DFT results

AlMe2(OiPr) adsorbed on GaN(0001), with OH on three in four of the top Ga atoms and H2O on the rest, molecularly adsorbed at 0.95 per nm² | RPBE-D3//r²SCAN+rVV10 (remark: not checked against measurements; the slab has an unscreened polarization field; counts from the monomer, though the vapour can be largely dimers; the surface is metastable, as it has a lower form; at best metastable, as a reacted form is lower in r2SCAN+rVV10) | adsorbate binding energy E_b (more negative = stronger binding): -1.81 eV
La substituting for Hf at the (100) twin boundary in monoclinic HfO2, substituting for Hf 3.9 Å from the boundary plane, charge -1, one solute atom per 1.10 nm² | r²SCAN (remark: not checked against measurements; no finite-size charge correction) | energy change on moving the solute from a substitutional site in bulk HfO₂ to the segregation site: 0.00 eV
atomic tungsten adsorbed on suspended monolayer 2H-WSe₂ subjected to 4% equibiaxial tension | rev-vdW-DF2 | preferred charge state when the Fermi level lies at the middle of the band gap: 0.00 e
interstitial O near the interface of SiO2 on the polar faces of GaN, 0.2 Å into the GaN from interface 1, the Ga face, (0001), of GaN against SiO2, bonded to 2 Ga + 1 N at charge +2, bonded to 3 Ga at charge -2 | HSE06 (remark: one site in one model) | net spin magnetic moment in charge state -1: 1 Bohr magnetons | minimum bond length at the O atom (O–Ga bond), charge state -1: 1.897 Å | Q(O) from IAO analysis, charge state -1: -0.48 e | Hirshfeld spin population of the most spin-polarized atom, O, charge state -1: 0.71 Bohr magnetons
Pmc2₁ MgZnO₂ with an In-for-Mg substitution level of 3.12% (6.6×10²⁰ cm⁻³), ordered-alloy model without spin-orbit coupling, periodic arrangement of neutral dopant atoms, undoped bulk r2SCAN cell dimensions | LAK on r²SCAN geometries (remark: not checked against measurements) | Fermi level referenced to the CBM in the charged, jellium-compensated undoped cell with as many conduction electrons: 0.741 eV
an extra Ni atom in silicon-rich hydrogenated amorphous silicon nitride (SiN:H) with 13% H, Fermi level at mid-gap | PBEsol on r²SCAN geometries (remark: not checked against measurements; the glass is a bond-switching model) | preferred charge state: 0.00 e
gas-phase dissociative electron attachment e⁻ + RuH(iPr-amd)(CO)2 → Ru(iPr-amd)(CO)2 + H⁻, iPr-amd: N,N'-diisopropylacetamidinato | ωB97M-V//ωB97X-D3(BJ) (remark: not checked against measurements) | thermodynamic energy threshold E_thr at 0 K: 2.04 eV
α-quartz SiO₂ (P3₂21), (Sn_Si + S_O) complex, total spin moment of 1 μB in the +1 charge state and 0 μB in the 0 charge state | HSE06 (remark: such values missed their lab check) | emission FWHM at 0 K for electron capture in charge state +1: 0.57 eV
4H-SiC, Ag_Si, 4H polytype, charge -2, spin 1/2, on the hexagonal site of Si, about C1 symmetry, nucleus: Si with 4 C at 1.84 to 1.90 Å, 1.84 Å from the atom with the most spin | PBEsol on HSE06 geometries (remark: rough, as it's sensitive to the k-mesh; the isotropic part lacks core polarization) | ²⁹Si isotropic hf coupling (A_xx + A_yy + A_zz)/3: 13.5 MHz | anisotropic ²⁹Si hyperfine constant b (A∥ = a + 2b): -0.75 MHz
clean RuAl(110) surface, ordered monolayer of the amine C8H19N (R-NH2 → RNH2*, R = octyl), molecular coverage 3.99 nm⁻², 1 per periodic cell | rev-vdW-DF2 (remark: this kind of calculation missed its lab check; r2SCAN+rVV10's magnetism here may be an artefact; such tilts were far too large) | inclination of the molecular tails to the surface normal: 49 degrees
MeOH adsorbed on β-Si3N4(10-10) with 4.5 NH2 and 4.5 NH per nm², molecularly adsorbed at 0.76 per nm² | ωB97M-V//r²SCAN+rVV10 (remark: not checked against measurements) | adsorbate binding energy E_b (more negative = stronger binding): -0.64 eV
amorphous In-Ga-Zn-O (In:Ga:Zn = 2:3:1), O atom (neighbours Ga at 1.81 Å (which has 4 O), Ga at 1.86 Å (4 O); 3.0 Å from the defect) at interstitial H (charge -1; as H on metal; nearest metals In at 1.8 Å, Zn at 1.9 Å, Ga at 2.3 Å, In at 2.6 Å and In at 3.5 Å) | r²SCAN (remark: such values missed their lab check; a learned potential made the glass; usually not the lowest form at this charge; includes a lasting rearrangement of the glass) | ¹⁷O quadrupole coupling constant (C_Q): -4.24 MHz | electric field gradient asymmetry parameter: 0.82
bare Ir(111) surface, ordered monolayer of the phosphonic acid C11H26NO3P (R-PO(OH)2 → RPO3H* + ½ H2, R = 11-aminoundecyl) | BEEF-vdW on rev-vdW-DF2 geometries (remark: not checked against measurements; a thicker slab probably binds a little more strongly; a small difference, which magnifies errors) | differential reaction energy per molecule from 3.93 to 4.49 molecules/nm² (negative = favorable): -1.5 eV | differential reaction energy per molecule from 4.49 to 5.24 molecules/nm² (negative = favorable): 1.4 eV
clean (110) surface of rutile-phase SnO₂ following HF adsorption to a coverage of 2.3 molecules/nm², removal of one surface atom as H2O(g), periodic surface cell, 1.29 nm² in area | r²SCAN+rVV10 (remark: not checked against measurements; an upper bound; sensitive to the slab's thickness) | energy required for removal at the least strongly held site found, any ligands being taken from the surface: 3.89 eV
TiSi₂ (Cmcm), migration of the tantalum interstitial, setting with a shortest and b longest | r²SCAN | Ta magnetic moment at the saddle point: 0 Bohr magnetons | saddle-point relaxation volume: 28.3 Å3 | d_min(Ta-Si) at the TS: 2.46 Å | d_min(Ta-Ti) at the TS: 2.61 Å
Ni(CH3NC(CH3)NCH2)(Me-amd) adsorbed on Al-terminated NiAl(100), Me-amd: N,N'-dimethylacetamidinate | r²SCAN+rVV10//rev-vdW-DF2 (remark: the same calculation in rev-vdW-DF2 missed its lab check; some starts fell apart, so it may be short-lived) | formation energy referenced to solid Ni and gas-phase CH₄, NH₃ and H₂: 5.03 eV